Calculated properties

r²SCAN gives substitutional Ti on a Si site at the C54 TiSi2(001)/N-terminated TiN(111) coincidence interface (one antisite atom per 1.38 nm², matched at 7:19 surface cells, rotated by 4.2°, TiN strained by -3.1% and -3.6%, with a the shortest axis and c the longest) (remark: not checked against measurements; an idealized interface, with no sites tried inside the TiN; the fracture surfaces are metastable; the host has moments that may be an artifact; the conductor would break within itself first) a surface segregation energy of an antisite defect in bulk TiSi2 to the TiSi2 fracture surface, negative if bound of -1.78 eV. r2SCAN-D4/SMD//B3LYP-D4 predicts that hydrolytic cleavage of the silicon–oxygen bond of the SiO2 model compound Si(OH)F2-OSiH3 by H3O⁺ in aqueous acid (1 M etchant, 6 more waters treated explicitly, associative channel) (remark: this method missed its lab check; probably too high, as the hydronium must stay beside the bond) has a ΔG‡ at 25 °C (maximum rise in G from the reactants or any prior minimum) of 50.3 kJ/mol and a log10 of the pseudo-first-order Eyring rate constant per bond in s⁻¹ at 25 °C and 1 mol/L etchant of 4.0. HSE06-D3(BJ)//r2SCAN+rVV10 gives the reaction Hf(NMe2)4 → Hf(NMe2)3* + NMe2* (dissociative adsorption) on bare AlN(10-10) (0.93 nm² cell) (remark: r2SCAN+rVV10 missed its lab check on barriers; a barrierless path may exist; a higher saddle may lie on the way; a lower path may exist; crowded by its periodic images; the saddle covers only a later part of the step; the saddle covers only part of the step) a reverse barrier of 0.19 eV. r2SCAN+rVV10 gives the reaction Ga-O + HBr → Ga-Br + H-O of one molecule with one Ga-O bond in amorphous InGaZnO4 (at one 1.84 Å bond picked as typical, with the attacked Ga bonded to 4 O, and the leaving O to 2 Ga and 1 Zn at angles of 118° and 122° to the bond, in the product) (remark: a learned potential made the glass; other bonds change too; the molecule falls apart with no barrier; the attacked bond doesn't fully break) a q_Bader(attacked Ga) of 1.83 e, a partial charge (Bader) on the leaving O of -1.30 e, a partial charge (Bader) on the molecule's Br of -0.56 e and a Bader charge of the transferred hydrogen of 0.64 e. r2SCAN+rVV10 predicts that the band of the wag of CH2 bonded to C and Ru (the higher in wavenumber of 2 such; one mode per cell) at the reacting site after the step O-H* + Ru(EtCp)(dmpd) → O-Ru(dmpd)* + EtCpH (dmpd = 2,4-dimethylpentadienyl) on SiO2(101) (α-cristobalite, 4.9 single silanols/nm²) (computational cell 1.6 nm² in area) (remark: the product may have lower forms) has a contrib. of named motion to band of 48 %. HSE06 on r2SCAN geometries predicts that BP:Si (F-43m, N_Si = 6.7×10²⁰ cm⁻³, 1.56% of B sites) (periodic dopants in charge state q = 0, undoped lattice parameters from r2SCAN, w/o SOC) (remark: not checked against measurements) has a VBM energy of the doped crystal relative to the pristine VBM, after alignment at the host cores of -0.025 eV, a Bloch character retained by the valence band edge of 100 %, a Si contribution to the valence band maximum of 0.5 %, a CBM shift upon doping, with host-core alignment of -0.091 eV, a CBM spectral weight of 98 % and a proportion of the CBM wavefunction residing on Si of 2.2 %. harmonic transition-state theory on r2SCAN+rVV10//rev-vdW-DF2 predicts that O–O bond cleavage (O2* → 2 O*) on Rh(211) at a Cp precoverage of 1.7 per nm² (slab area 1.78 × 10⁻¹⁴ cm² per cell) (remark: the same calculation in rev-vdW-DF2 missed its lab check on clean surfaces' barriers; the search may have missed a lower arrangement of the layer; the slab's lower magnetic state isn't used) has a common logarithm of the rate constant of the back reaction in s⁻¹ per site, at 300 °C and unit coverages of -11.9. r²SCAN predicts that CuI in F-43m (shear plane (111), shear direction [11-2], remaining stresses zero) has an energy increase ΔE relative to the unsheared crystal at 1.4% shear strain of 0.2 meV per atom, an energy increase ΔE relative to the unsheared crystal at 3.5% shear strain of 1.2 meV per atom, an energy increase ΔE relative to the unsheared crystal at 7% shear strain of 4.5 meV per atom, an energy increase ΔE relative to the unsheared crystal at 10.5% shear strain of 9.9 meV per atom, an energy increase ΔE relative to the unsheared crystal at 14% shear strain of 16.9 meV per atom and an energy increase ΔE relative to the unsheared crystal at 17.5% shear strain of 25.5 meV per atom. r2SCAN with semicore states predicts that a Ga atom (bonded to 4 O at 1.84 to 1.94 Å) in In-Ga-Zn oxide (amorphous, 2:3:1 metal atomic ratio) (melt-quench model no. 5, without defects) (remark: such values missed their lab check; a learned potential made the glass) has a C_Q(⁷¹Ga) of 24.3 MHz. r2SCAN + Landauer transport gives Ru at the Σ9 (111)/(-1-15)[1-10] asymmetric tilt grain boundary in fcc Cu (on Cu sites, solute coverage 1.0 atoms/nm²) (remark: this method missed its lab check on pure metals' clean boundaries; a lower structure may exist; may not be converged) a Δγ_GB (specific resistance change from the clean GB) of 0.135 fΩ m², an area-specific resistance of 0.277 fΩ m², an electron reflection coefficient R (mean), (111) side incidence of 23.3 %, an electron reflection coefficient R (mean), (-1-15) side incidence of 24.2 % and a specific Landauer conductance (per unit area) of 0.8561 ×10¹⁵ S/m². rev-vdW-DF2 gives H atom adsorbed on the Al-terminated Ni2Al3(10-11) surface a closest H(ads)–Al(surf) contact of 1.61 Å. LDA + Landauer transport gives Co in fcc Ir (at the Σ5 (001) twist GB) (on Ir sites, solute coverage 2.71 atoms/nm²) (remark: the same calculation in r2SCAN missed its lab check on pure metals' clean boundaries; the functionals differ widely on the added resistance; what a magnetic solute adds depends strongly on the functional; the functionals differ on the solute's moment; may not be converged) a Δγ_GB (specific resistance change from the clean GB) of 0.034 fΩ m², an area-specific resistance of 0.632 fΩ m², an average probability of electron reflection of 56.4 % and a specific Landauer conductance (per unit area) of 0.8928 ×10¹⁵ S/m². binary-encounter-Bethe (BEB) theory on G0W0 levels//ωB97X-D3(BJ) gives gaseous SnCl4(py) (name: tetrachloro(pyridine)tin) (remark: this method missed its lab check) a total electron-impact ionization cross section at the peak of 30.1 Å². r²SCAN gives antipolar orthorhombic (Pbca) Hf0.5Zr0.5O2 with Ti on 12.5% of the cation sites (clamped to the polar phase's (111) plane at -2% biaxial strain, in its own lowest orientation, one quasi-random Hf14Zr14Ti4O64 cell) (remark: not checked against measurements) an energy relative to the polar orthorhombic Pca2_1 film of -14.5 meV per formula unit. RPBE//r2SCAN+rVV10 predicts that the reaction Hf(OCH3)3* + F* + Si(CH3)3(OCH3)(g) → Hf(OCH3)4* + SiF(CH3)3(g) at a top Hf atom (originally bonded to 6 F) on amorphous-phase HfF4 (periodic surface cell, 1.39 nm² in area) (remark: not checked against measurements; a state may be metastable; one site of one small amorphous model) has a ΔE_rxn for the ligand-uptake step of 0.44 eV. HSE06 on r2SCAN geometries predicts that an O atom (bonded to 3 Ga; 2.59 Å from the defect) at interstitial H (charge -1; as H on metal; nearest metals Ga at 1.5 Å, Ga at 2.4 Å, Ga at 3.1 Å, Ga at 3.2 Å and Ga at 3.3 Å) in Ga2O3 (amorphous) (remark: such values missed their lab check; a learned potential made the glass; usually not the lowest form at this charge) has a NQCC C_Q for ¹⁷O of 5.62 MHz. harmonic transition-state theory on RPBE//rev-vdW-DF2 gives the reaction Cu(acac)* → Cu* + acac* on Al/Cu-terminated θ-CuAl2(101) (acac: acetylacetonate) (remark: the surface itself rearranges; no saddle, as the path falls straight to the products) a lg(k_fwd/s⁻¹) at 200 °C of 12.7, a lg(k_fwd/s⁻¹) at 300 °C of 12.6, a lg(k_fwd/s⁻¹) at 400 °C of 12.6 and a common logarithm of the rate constant of the back reaction in s⁻¹ per site, at 300 °C and unit coverages of 10.4. PBEsol on HSE06 geometries predicts that Si on Zr's site next to Y on Zr's site in monoclinic ZrO2 in P21/c (charge 0, spin 1/2, about C1 symmetry, nucleus: Y with 7 O at 2.14 to 2.39 Å, part of the defect, 4.01 Å from the atom with the most spin) (remark: a lower, rearranged state exists; the isotropic part lacks core polarization) has a ⁸⁹Y Fermi contact coupling a_iso of 0.25 MHz and an axial component b of the ⁸⁹Y hyperfine tensor (where A∥ = a + 2b) of 0.02 MHz. LAK ΔSCF on r2SCAN geometries predicts that an In atom (neighbours O at 2.15, 2.16, 2.18, 2.23 and 2.45 Å; H at 1.82 Å; nearest metal Zn at 3.06 Å; 1.82 Å from the defect) at an O vacancy holding one H (charge -1; as H on metal; the missing O was bonded to 3 In; nearest metals In at 1.7 Å, In at 1.9 Å, In at 2.3 Å, Zn at 3.0 Å and In at 3.8 Å) in amorphous In-Zn-O with In:Zn = 5:1 (remark: not checked against measurements; a learned potential made the glass; it may ionize in a larger cell; metals trap two of the electrons, and in HSE06 such forms are almost never as stable as charge +1; without the cell's charged background, about 0.2 eV higher per unit of positive charge) has an In 3d core-level binding energy shift relative to the In average in the defect-free film of -0.34 eV. GGA-PBEsol predicts that antipolar orthorhombic (Pbca) ZrO2 with Se on 3.12% of the anion sites (Zr32O62Se2 periodic cell, no epitaxial constraint, relaxed lattice) (remark: not checked against measurements) has a short lattice constant of the pseudocubic cell of 5.068 Å, a middle pseudocubic lattice parameter of 5.101 Å and a longest cell edge in the pseudocubic setting of 5.291 Å. HSE06 ΔSCF on r2SCAN+rVV10 geometries gives a C atom (in C10H24N3W; bonded to N and 3 C; C-N 1.44 Å, C-C 1.53 to 1.54 Å) of the adsorbed product of the step O-H* + W(NtBu)2(NMe2)2 → O-W(NtBu)2(NMe2)* + HNMe2 on hydroxylated m-HfO2(-111) with terminal and bridging OH coverages of 2.3 and 2.3 nm⁻² (adsorbed at a surface density of 0.76 × 10¹⁴ per cm²) (remark: its lab check passed, but had no case like this; the product may have lower forms) a C 1s BE (vs. E_vac of the adsorbate-free surface, one-point calibration to experiment) of 291.31 eV. PBEsol + harmonic transition-state theory on rescaled r2SCAN geometries and vibrations gives diffusion of interstitial P in TiAlN2 in I41/amd (in its stable configuration P displaces N and occupies its site, in the direction of fastest diffusion, which lies in the (001) plane) (remark: not checked against measurements; the small cell strains the interstitial, raising its energy; the small cell strains the saddle, raising its energy; one saddle of the network is mostly a move of host atoms, with an assumed prefactor; most of the impurity would be trapped at vacancies, so a measured diffusivity would be lower) a common logarithm of the diffusion constant in m² s⁻¹ at 100 °C of -31.3, a common logarithm of the diffusion constant in m² s⁻¹ at 400 °C of -20.4, a common logarithm of the diffusion constant in m² s⁻¹ at 800 °C of -15.4, an activation energy for diffusion from the Arrhenius slope at 400 °C of 1.81 eV and a base-10 logarithm of the Arrhenius prefactor for diffusion in m²/s at 400 °C of -6.8. PBE0-D3(BJ)/SMD//B3LYP-D4 predicts that Si–Si bond rupture on H₂O attack in aqueous medium (silicon represented by the cluster Si(SiH3)F2–SiH3) (associative reaction in pure water with 4 more waters included explicitly, alternative to the lowest route found) (remark: this method missed its lab check) has a ΔG‡ at 25 °C (maximum rise in G from the reactants or any prior minimum) of 79.9 kJ/mol. r2SCAN with half a core hole gives an O atom (neighbours Zn at 1.92 Å (which has 4 O), Zn at 2.00 Å (4 O), In at 2.05 Å (6 O)) in amorphous In-Ga-Zn oxide (In:Ga:Zn = 2:1:2) (defect-free, quenched sample 7, 1 eV broadening, energy scale calibrated to ZnO's measured peak) (remark: such values missed their lab check; a learned potential made the glass) an O K-edge onset energy (σ = 0.25 Mb) of 530.84 eV, an O K-edge XAS centroid (528–548 eV) of 538.76 eV, a photon energy of the 1st of 4 absorption maxima at the oxygen K edge of 532.5 eV, an O K-edge XAS peak position (peak 2 of 4) of 535.4 eV, a position of the 3rd of 4 oxygen K-edge X-ray absorption peaks of 539.4 eV and an E_peak (O K-edge XAS, peak 4 of 4) of 544.9 eV.